Computed values

Formula	Symmetry	Functional	Result
monoclinic NaBiSe2	C2/c, no. 15	DFT-HSE06	calculated smallest direct gap 1.25 eV
Mg2CuZn3	P63/mmc	DFT-r2SCAN	magnetization M 0.00 Bohr magnetons per atom